Calculated properties

## SnGe$_2$Si$_3$N$_8$ (space group Pm), -3% strain along [100], no Poisson relaxation
GGA-PBEsol results
strain energy per atom: 9.076 meV atom⁻¹
tension-positive uniaxial stress: -7.644 GPa

## GeSi$_2$N$_4$ (space group Pm), -1.6% uniaxial deformation along [001]
HSE06@PBE results
calculated lowest direct bandgap: 5.433 eV